HSE06 on r²SCAN geometries run on amorphous indium gallium oxide with an atomic In:Ga ratio of 1:5, In atom (bonded to 6 O at 2.10 to 2.43 Å), sample 7, generated by quenching, no defect introduced (remark: such values missed their lab check, which had only other elements; a learned potential made the glass) finished: quadrupole coupling C_Q of ¹¹⁵In = 221 MHz
HSE06 on r²SCAN geometries run on amorphous indium zinc oxide with an atomic In:Zn ratio of 1:2, In atom (bonded to 6 O at 2.17 to 2.34 Å), sample 7, generated by quenching, no defect introduced (remark: such values missed their lab check, which had only other elements; a learned potential made the glass) finished: quadrupole coupling C_Q of ¹¹⁵In = 107 MHz
r2SCAN run on amorphous indium gallium oxide with an atomic In:Ga ratio of 3:1, In atom (bonded to 6 O; 3.62 Å from the defect) at an O vacancy with one H 3.6 Å away (charge -1; as H on metal; the missing O was bonded to 3 In and 1 Ga; the metals nearest to the vacant site are Ga at 1.3 Å, In at 1.7 Å, In at 2.6 Å, In at 2.6 Å and In at 3.7 Å) (remark: such values missed their lab check, which had only other elements; a learned potential made the glass; metals trap two of the electrons, and in HSE06 such forms are almost never as stable as charge +1) finished: quadrupole coupling C_Q of ¹¹⁵In = -121 MHz, field-gradient asymmetry η = 0.21
LAK on r²SCAN geometries run on amorphous multicomponent oxide with In, Ga and Zn cations in a mole ratio of 5:1:3, In atom (bonded to 5 O; 3.95 Å from the defect) at an O vacancy with one H 3.7 Å away (charge +1; as H on metal; the missing O was bonded to 3 In and 1 Zn; the metals nearest to the vacant site are Zn at 1.6 Å, In at 2.1 Å, In at 2.6 Å, Zn at 3.0 Å and In at 3.0 Å) (remark: such values missed their lab check, which had only other elements; a learned potential made the glass) finished: quadrupole coupling C_Q of ¹¹⁵In = 216 MHz
HSE06 on r²SCAN geometries run on amorphous multicomponent oxide with In, Ga and Zn cations in a mole ratio of 4:1:1, In atom (bonded to 6 O at 2.13 to 2.24 Å), sample 6, generated by quenching, no defect introduced (remark: such values missed their lab check, which had only other elements; a learned potential made the glass) finished: quadrupole coupling C_Q of ¹¹⁵In = 178 MHz
LAK on r²SCAN geometries run on amorphous multicomponent oxide with In, Ga and Zn cations in a mole ratio of 3:1:1, In atom (bonded to 4 O; 3.36 Å from the defect) at an O vacancy holding one H (charge +1; as H on metal; the missing O was bonded to 2 In and 2 Zn; nearest metals Zn at 1.7 Å, Zn at 1.8 Å, In at 2.5 Å, In at 2.7 Å and Zn at 3.6 Å) (remark: such values missed their lab check, which had only other elements; a learned potential made the glass) finished: quadrupole coupling C_Q of ¹¹⁵In = -135 MHz
r2SCAN run on amorphous In-Ga-Zn oxide (In:Ga:Zn = 3:2:1), In atom (neighbours O at 2.04, 2.10, 2.10, 2.12, 2.37 and 2.50 Å; nearest metal Zn at 3.05 Å; 2.33 Å from the defect) at interstitial H (charge +1; as a hydroxyl; nearest metals In at 2.3 Å, In at 2.5 Å, In at 2.6 Å, Zn at 2.7 Å and In at 2.8 Å) (remark: such values missed their lab check, which had only other elements; a learned potential made the glass) finished: quadrupole coupling C_Q of ¹¹⁵In = -230 MHz, field-gradient asymmetry η = 0.89
HSE06 on r²SCAN geometries run on amorphous In-Ga-Zn oxide (In:Ga:Zn = 10:1:1), In atom (bonded to 6 O at 2.06 to 2.46 Å), defect-free, quenched sample 7 (remark: such values missed their lab check, which had only other elements; a learned potential made the glass) finished: quadrupole coupling C_Q of ¹¹⁵In = -311 MHz
r2SCAN run on non-crystalline In2O3, In atom (bonded to 5 O; to 6 O without the defect; 3.70 Å from the defect) at interstitial H (charge +1; as a hydroxyl; nearest metals In at 2.6 Å, In at 2.7 Å, In at 2.7 Å, In at 2.9 Å and In at 2.9 Å) (remark: such values missed their lab check, which had only other elements; a learned potential made the glass) finished: quadrupole coupling C_Q of ¹¹⁵In = -155 MHz, field-gradient asymmetry η = 0.51
HSE06 on r²SCAN geometries run on amorphous multicomponent oxide with In, Ga and Zn cations in a mole ratio of 2:1:1, In atom (bonded to 6 O at 2.14 to 2.41 Å), sample 8, generated by quenching, no defect introduced (remark: such values missed their lab check, which had only other elements; a learned potential made the glass) finished: quadrupole coupling C_Q of ¹¹⁵In = 230 MHz
r2SCAN run on amorphous In-Zn oxide (In:Zn = 5:1), In atom (bonded to 6 O; 3.68 Å from the defect) at an O vacancy holding one H (charge +1; as H on metal; the missing O was bonded to 1 In and 2 Zn; nearest metals Zn at 1.8 Å, Zn at 1.9 Å, In at 2.0 Å, In at 3.2 Å and In at 3.7 Å) (remark: such values missed their lab check, which had only other elements; a learned potential made the glass) finished: quadrupole coupling C_Q of ¹¹⁵In = -230 MHz, field-gradient asymmetry η = 0.87
r2SCAN run on amorphous In-Zn oxide (In:Zn = 2:1), In atom (bonded to 5 O and 1 H; to 6 O without the defect; 2.27 Å from the defect) at an O vacancy holding one H (charge +1; as H on metal; the missing O was bonded to 4 In; nearest metals In at 1.9 Å, In at 2.4 Å, In at 2.4 Å, In at 2.8 Å and Zn at 3.5 Å) (remark: such values missed their lab check, which had only other elements; a learned potential made the glass) finished: quadrupole coupling C_Q of ¹¹⁵In = 266 MHz, field-gradient asymmetry η = 0.54
r2SCAN run on amorphous In-Ga oxide (In:Ga = 1:2), In atom (bonded to 6 O; 3.18 Å from the defect) at an O vacancy holding one H (charge -1; as H on metal; the missing O was bonded to 2 Ga; nearest metals Ga at 1.4 Å, Ga at 1.7 Å, Ga at 2.6 Å, In at 2.9 Å and In at 3.5 Å) (remark: such values missed their lab check, which had only other elements; a learned potential made the glass; metals trap two of the electrons, and in HSE06 such forms are almost never as stable as charge +1) finished: quadrupole coupling C_Q of ¹¹⁵In = 115 MHz, field-gradient asymmetry η = 0.68
HSE06 on r²SCAN geometries run on amorphous indium zinc oxide with an atomic In:Zn ratio of 1:1, In atom (bonded to 5 O; 2.46 Å from the defect) at an O vacancy with one H 4.6 Å away (charge -1; as H on metal; the missing O was bonded to 3 In and 1 Zn; the metals nearest to the vacant site are In at 1.7 Å, In at 2.3 Å, In at 2.5 Å, In at 2.5 Å and Zn at 3.5 Å) (remark: such values missed their lab check, which had only other elements; a learned potential made the glass; it may ionize in a larger cell; metals trap two of the electrons, and in HSE06 such forms are almost never as stable as charge +1; the sign means little, as η is near 1) finished: quadrupole coupling C_Q of ¹¹⁵In = 164 MHz
HSE06 on r²SCAN geometries run on amorphous indium zinc oxide with an atomic In:Zn ratio of 1:3, In atom (bonded to 5 O at 2.10 to 2.24 Å), sample 6, generated by quenching, no defect introduced (remark: such values missed their lab check, which had only other elements; a learned potential made the glass) finished: quadrupole coupling C_Q of ¹¹⁵In = 99 MHz
LAK on r²SCAN geometries run on amorphous indium gallium oxide with an atomic In:Ga ratio of 2:1, In atom (with a share of the trapped electrons; neighbours O at 2.18, 2.24, 2.25 and 2.36 Å; nearest metal In at 3.08 Å; 1.6 Å from the defect) at an O vacancy holding one H (charge -1; as H on metal; the missing O was bonded to 2 In and 2 Ga; nearest metals In at 1.6 Å, In at 2.0 Å, Ga at 2.2 Å, Ga at 3.0 Å and Ga at 3.3 Å) (remark: such values missed their lab check, which had only other elements; a learned potential made the glass; it may ionize in a larger cell; metals trap two of the electrons, and in HSE06 such forms are almost never as stable as charge +1; includes a lasting rearrangement of the glass) finished: quadrupole coupling C_Q of ¹¹⁵In = -171 MHz, field-gradient asymmetry η = 0.49
r2SCAN run on amorphous indium gallium oxide with an atomic In:Ga ratio of 1:1, In atom (bonded to 6 O at 2.17 to 2.30 Å), sample 8, generated by quenching, no defect introduced (remark: such values missed their lab check, which had only other elements; a learned potential made the glass) finished: quadrupole coupling C_Q of ¹¹⁵In = -193 MHz, field-gradient asymmetry η = 0.47
LAK on r²SCAN geometries run on amorphous multicomponent oxide with In, Ga and Zn cations in a mole ratio of 2:3:1, In atom (bonded to 5 O and 1 H; to 6 O without the defect; 1.92 Å from the defect) at interstitial H (charge -1; as H on metal; nearest metals In at 1.9 Å, In at 1.9 Å, In at 2.8 Å, Ga at 3.0 Å and Ga at 3.1 Å) (remark: such values missed their lab check, which had only other elements; a learned potential made the glass; usually not the lowest form at this charge; includes a lasting rearrangement of the glass) finished: quadrupole coupling C_Q of ¹¹⁵In = 249 MHz
HSE06 on r²SCAN geometries run on amorphous multicomponent oxide with In, Ga and Zn cations in a mole ratio of 2:1:2, In atom (bonded to 6 O; to 5 O without the defect; 2.64 Å from the defect) at interstitial H (charge +1; as a hydroxyl; nearest metals Zn at 2.4 Å, Zn at 2.5 Å, Zn at 2.5 Å, In at 2.6 Å and In at 3.0 Å) (remark: such values missed their lab check, which had only other elements; a learned potential made the glass; includes a lasting rearrangement of the glass) finished: quadrupole coupling C_Q of ¹¹⁵In = -210 MHz
HSE06 on r²SCAN geometries run on amorphous multicomponent oxide with In, Ga and Zn cations in a mole ratio of 5:1:6, In atom (bonded to 6 O; to 5 O without the defect; 3.56 Å from the defect) at an O vacancy with one H 2.5 Å away (charge -1; as H on metal; the missing O was bonded to 3 In; the metals nearest to the vacant site are In at 1.9 Å, In at 2.2 Å, In at 2.4 Å, In at 2.5 Å and Ga at 3.6 Å) (remark: such values missed their lab check, which had only other elements; a learned potential made the glass; it may ionize in a larger cell; metals trap two of the electrons, and in HSE06 such forms are almost never as stable as charge +1; includes a lasting rearrangement of the glass) finished: quadrupole coupling C_Q of ¹¹⁵In = -132 MHz
r2SCAN run on amorphous multicomponent oxide with In, Ga and Zn cations in a mole ratio of 2:1:3, In atom (with a share of the trapped electrons; neighbours O at 2.18, 2.20, 2.27 and 2.34 Å; nearest metal Zn at 2.80 Å; 4.44 Å from the defect) at interstitial H (charge -1; as a hydroxyl; nearest metals Zn at 2.3 Å, Zn at 2.3 Å, Zn at 2.5 Å, Zn at 2.6 Å and Zn at 2.8 Å) (remark: such values missed their lab check, which had only other elements; a learned potential made the glass; metals trap two of the electrons, and in HSE06 such forms are almost never as stable as charge +1; includes a lasting rearrangement of the glass) finished: quadrupole coupling C_Q of ¹¹⁵In = -201 MHz, field-gradient asymmetry η = 0.28
LAK on r²SCAN geometries run on amorphous indium zinc oxide with an atomic In:Zn ratio of 1:5, In atom (bonded to 4 O; 3.79 Å from the defect) at interstitial H (charge -1; as a hydroxyl; nearest metals Zn at 2.5 Å, Zn at 2.5 Å, Zn at 2.6 Å, Zn at 2.7 Å and In at 2.9 Å) (remark: such values missed their lab check, which had only other elements; a learned potential made the glass; it may ionize in a larger cell; metals trap two of the electrons, and in HSE06 such forms are almost never as stable as charge +1; includes a lasting rearrangement of the glass) finished: quadrupole coupling C_Q of ¹¹⁵In = -203 MHz
LAK on r²SCAN geometries run on amorphous multicomponent oxide with In, Ga and Zn cations in a mole ratio of 1:2:1, In atom (bonded to 5 O; to 6 O without the defect; 2.32 Å from the defect) at an O vacancy holding one H (charge -1; as H on metal; the missing O was bonded to 2 In, 1 Ga and 1 Zn; nearest metals Zn at 1.9 Å, In at 2.3 Å, In at 2.3 Å, Ga at 2.5 Å and In at 3.4 Å) (remark: such values missed their lab check, which had only other elements; a learned potential made the glass; it may ionize in a larger cell; metals trap two of the electrons, and in HSE06 such forms are almost never as stable as charge +1; the sign means little, as η is near 1) finished: quadrupole coupling C_Q of ¹¹⁵In = 287 MHz
r2SCAN run on amorphous multicomponent oxide with In, Ga and Zn cations in a mole ratio of 1:4:1, In atom (bonded to 6 O; 3.39 Å from the defect) at interstitial H (charge +1; as a hydroxyl; nearest metals Ga at 2.3 Å, Zn at 2.3 Å, Ga at 2.4 Å, Ga at 2.5 Å and In at 2.8 Å) (remark: such values missed their lab check, which had only other elements; a learned potential made the glass) finished: quadrupole coupling C_Q of ¹¹⁵In = 128 MHz, field-gradient asymmetry η = 0.51